With DFT-r2SCAN, we obtain for monoclinic Al₃AsSb₂ (No. 8) a heat of formation of -0.36 eV atom⁻¹.